DFT results

When CuGa5S8 (P-42m) is calculated with r2SCAN+rVV10, the net moment is 0.00 μB per atom.